With LDA, we obtain for cubic ZnIn₃Se₃S (Pm-3m) an average DOS within approximately ±0.4 eV of the Fermi level of 0.316 states/eV per atom and a maximum phonon frequency at Γ (simulation cell) of 192.8 cm⁻¹.
Calculations on tetragonal ordered Hf₀.₅Zr₀.₂₅Ti₀.₂₅O₂ (I-4) with PBEsol yield a static dielectric constant ε_0 of 41.7.
Calculations on orthorhombic HfTaSi (Amm2) with PBEsol (remark: doubtful: it includes the strain energy of another functional's geometry) yield an E_f of -0.37 eV/atom.
Calculations on a (010)-oriented monoclinic ordered In₀.₅Al₀.₅Sb surface (Cm) (t_film = 5.7 Å) with PET-OMat-S (machine-learned potential) yield a surface energy of 0.13 J/m^2.
Calculations on a (100)-oriented tetragonal LaNi₂Si₂ surface (I4/mmm) (t_film = 8.2 Å) with PBE yield a work function φ of 3.72 eV.
With r2SCAN, we obtain for a (10-11)-oriented hexagonal Ta₂NbC₃ surface (P-62m) (t_film = 5.0 Å) (remark: doubtful) an average DOS within approximately ±0.2 eV of the Fermi level of 0.080 states/eV per atom.
With PET-OMat-S (machine-learned potential), we obtain for orthorhombic Co₂Cu₂Al (Imm2) a K_0 of 154 GPa.
Calculations on YScAlN3 (P3m1) with PBE (remark: doubtful: it includes the strain energy of another functional's geometry) yield an E_f of -1.45 eV/atom.
Calculations on a sheet of HfNbS4 with PBE yield a unit cell dimension a of 3.441 angstrom, a mean distance to the closest neighbouring atom of 2.508 angstrom, a thickness t measured between outermost atomic centres of 3.179 angstrom, an average distance between Hf and its 6 nearest neighbours of 2.564 angstrom and an average distance between Nb and its 6 nearest neighbours of 2.498 angstrom.
Calculations on a neutral phosphorus monovacancy in rhombohedral ordered In₀.₅Al₀.₅P₀.₅Sb₀.₅ (R3m) (28-atom supercell) with LDA (remark: doubtful) yield a total magnetic moment per cell of 0.108 μ_B and a maximum spin magnetic moment on a single atom of 0.015 μ_B.
Calculations on monoclinic MgSn₃O₄ (P2₁/m) with HSE06@PBE yield a calculated width of the largest electronic gap close to E_F of 0.954 eV and a calculated electronic gap between occupied and empty levels of 0.954 eV.
Calculations on orthorhombic ordered Ta₀.₂₅Nb₀.₇₅Sb (Pmm2) with r2SCAN yield a calculated electronic gap between occupied and empty levels of 0.000 eV.
With PBEsol+D3(BJ), we obtain for trigonal Cd₆Mg₅HgS₆Te₆ (P31m) a direction-averaged hole mass m_h (harmonic mean) of 0.269 m_e.
Calculations on a (0001)-oriented 4H hexagonal Ag surface (t_film = 16.3 Å) with PW91 yield a work function φ of 4.39 eV. Experiment gives Ag (phase not stated) a work function of 4.26 eV (relatively uncertain value, photoemission).
Calculations on orthorhombic TiSnF₈ (Cmmm) with vdW-DF-cx yield a cell volume per atom of 13.1 A^3/atom.
With PBEsol, we obtain for trigonal PbSn₂Se₃ (P-3m1) a unit cell dimension a of 4.230 angstrom, a unit cell dimension c of 10.39 angstrom, a calculated density of 7.028 g/cc, a mean distance to the closest neighbouring atom of 2.982 angstrom and a shortest interatomic distance d_min of 2.970 angstrom.
With PBEsol, we obtain for galena (PbS) (Fm-3m) a calculated band gap of 0.39 eV. Experimentally, it has a band gap of 0.42 eV (NaCl type).
Calculations on orthorhombic ordered Sn₀.₅Si₀.₅O₂ (Cmmm) with HSE06@PBE yield a calculated width of the largest electronic gap close to E_F of 4.040 eV and a calculated electronic gap between occupied and empty levels of 4.040 eV.
Calculations on tetragonal In₃P₂Sb (I-4m2) with HSE06 yield a calculated band gap of 0.59 eV.
With HSE06@PBE, we obtain for a sheet of Ge2Sb2S5 (P-3m1) (1 layer) a calculated band gap of 0.97 eV.
Calculations on a (010)-oriented brookite TiO₂ surface (Pbca) (t_film = 4.6 Å) with HSEsol yield a calculated E_g (direct) of 4.913 eV. In the lab, bulk TiO2 (brookite, Pbca) shows a band gap of 3.1 eV.
With PBEsol, we obtain for a (111)-oriented AuCu3-type YSn₃ surface (Pm-3m) (t_film = 10.7 Å) (remark: doubtful) an average DOS within approximately ±0.2 eV of the Fermi level of 0.469 states/eV per atom.
With PBE, we obtain for a (010)-oriented monoclinic ordered Mg₀.₅Zn₀.₅O surface (Cm) (t_film = 6.6 Å) an ionization energy of 5.73 eV.
With r2SCAN, we obtain for a (001)-oriented monoclinic HfSe₂ surface (P2₁/c) (t_film = 12.9 Å) (remark: doubtful: it includes the strain energy of another functional's geometry) a surface energy of 0.71 J/m^2.
Calculations on B2 AuMg (Pm-3m) with PBE+D3 yield a calculated band gap of 0.00 eV.
Calculations on a 2D sheet of trigonal ZrS₂ (P-3m1) (2 monolayers) with LDA yield a calculated band gap of 0.85 eV. As measured, bulk ZrS2 (P-3m1) has a band gap of 1.7 eV.
Calculations on cubic Si₄Ge₃C (P-43m) with PET-OMAD-S (machine-learned potential) yield a polycrystalline transverse sound velocity of 3.527 km/s and a Debye temperature from elastic constants of 447.6 K.
With PBEsol, we obtain for a (100)-oriented monoclinic ordered Hf₀.₅Ti₀.₅MoSi₂ surface (C2/m) (t_film = 6.3 Å) an average DOS within approximately ±0.2 eV of the Fermi level of 0.676 states/eV per atom.
Calculations on a nitrogen-for-oxygen substitution (site 2 of 9) in monoclinic La₅LuO₉ (Cm) (with 5.56% nitrogen) with LDA yield a calculated width of the largest electronic gap close to E_F of 2.896 eV and a calculated electronic gap between occupied and empty levels of 0.154 eV.
Calculations on the (11-20) surface of LuYPCl (R3m) (3.9 Å film) with PBEsol yield a work function φ of 2.91 eV.
With PBEsol, we obtain for a (010)-oriented orthorhombic ordered W₀.₅Mo₀.₅ surface (Cmme) (t_film = 6.7 Å) a work function φ of 4.86 eV.
With PBE+D3, we obtain for rhombohedral ordered Al₀.₇₅In₀.₂₅ (R-3m) (at a (111) biaxial strain of -1.5%) an average DOS within approximately ±0.4 eV of the Fermi level of 0.438 states/eV per atom.